Simulation summary

Task: estimate the Tersoff (force field) result for GeSi3 [P3m1].
Answer: lowest q = 0 optical phonon frequency ν$_{opt}$ (minus sign if imaginary) 144.3 1/cm

Q: What does PET-OMat-S (machine-learned potential) give for monoclinic Pt$_{2}$Ni$_{2}$GeSi$_{3}$ [Pm, #6]?
A: The lowest q = 0 optical phonon frequency ν$_{opt}$ (minus sign if imaginary) is 81.66 1/cm.

Task: estimate the SevenNet-l3i5 (machine-learned potential) result for trigonal Mn$_{2}$Pd [P$\bar{3}$m1, #164].
Answer: lowest q = 0 optical phonon frequency ν$_{opt}$ (minus sign if imaginary) -36.58 1/cm

Task: estimate the PBEsol result for hexagonal NaSnN [P6$_{3}$mc, #186] (-2% uniaxial strain along [0001]).
Answer: lowest q = 0 optical phonon frequency ν$_{opt}$ (minus sign if imaginary) 41.85 1/cm, mean clamped-ion dielectric constant 8.373 and long-wavelength refractive index n$_{∞}$ averaged over polarisation directions 2.894

Task: estimate the PBE+D3(BJ) result for Bi2S3 [R-3m].
Answer: lowest q = 0 optical phonon frequency ν$_{opt}$ (minus sign if imaginary) 43.19 1/cm

Task: estimate the PBE result for cubic Ge$_{3}$N$_{4}$ [I$\bar{4}$3d, #220].
Answer: lowest q = 0 optical phonon frequency ν$_{opt}$ (minus sign if imaginary) 143.3 1/cm

Task: estimate the PBEsol result for monoclinic InScAl$_{2}$O$_{6}$ [P2$_{1}$/c, #14].
Answer: lowest q = 0 optical phonon frequency ν$_{opt}$ (minus sign if imaginary) -92.09 1/cm

Q: What does PBE give for tetragonal KAg$_{2}$NbS$_{4}$ [I$\bar{4}$2m, #121]?
A: The lowest q = 0 optical phonon frequency ν$_{opt}$ (minus sign if imaginary) is 29.12 1/cm.